Computed values

cubic Rb2KMoF6 (Fm-3m, cubic) by r²SCAN+U => nearest neighbours (Mo–F) 2.06 Å, nearest neighbours (K–F) 2.48 Å, nearest neighbours (Rb–F) 3.22 Å
Zr2FeCo (Fm-3m) by r²SCAN => nearest neighbours (Zr–Co) 2.77 Å, nearest neighbours (Zr–Fe) 2.77 Å
trigonal AcNiTcO6 (P312, trigonal) by r²SCAN+U => nearest neighbours (Tc–O) 1.88 Å, nearest neighbours (Ni–O) 2.02 Å, nearest neighbours (Ac–O) 2.52 Å
Cs2NiU3O12 (R-3m) by r²SCAN+U => nearest neighbours (Ni–O) 1.86 Å, nearest neighbours (U–O) 1.98 Å, nearest neighbours (Cs–O) 3.25 Å
rhombohedral K2PbAs2O7 (R32, rhombohedral) by r²SCAN => nearest neighbours (As–O) 1.67 Å, nearest neighbours (Pb–O) 2.54 Å, nearest neighbours (K–O) 2.70 Å
CrFe3Pt12 (P4/mmm) by r²SCAN => nearest neighbours (Fe–Pt) 2.73 Å, nearest neighbours (Pt–Pt) 2.73 Å, nearest neighbours (Cr–Pt) 2.75 Å
orthorhombic LiPuO3 (Pnma, orthorhombic) by r²SCAN+U => nearest neighbours (Li–O) 1.95 Å, nearest neighbours (Pu–O) 2.07 Å
triclinic C10H8Cl2Cu2N2 (P-1, triclinic) by r²SCAN+rVV10 => nearest neighbours (H–C) 1.08 Å, nearest neighbours (N–C) 1.33 Å, nearest neighbours (N–Cu) 1.98 Å, nearest neighbours (Cu–Cl) 2.14 Å
Zr3Ti2Ge3 (P63/mcm) by r²SCAN => nearest neighbours (Ti–Ti) 2.70 Å, nearest neighbours (Zr–Ge) 2.74 Å
VCo6Al5 (Cmmm) by r²SCAN => nearest neighbours (V–Co) 2.43 Å, nearest neighbours (Co–Al) 2.45 Å
TlLaCdSe3 (Cmcm) by r²SCAN+rVV10 => nearest neighbours (Cd–Se) 2.60 Å, nearest neighbours (La–Se) 3.01 Å, nearest neighbours (Tl–Se) 3.31 Å
monoclinic Hf2ON2 (C2/m, monoclinic) by r²SCAN => nearest neighbours (Hf–N) 2.05 Å, nearest neighbours (Hf–O) 2.18 Å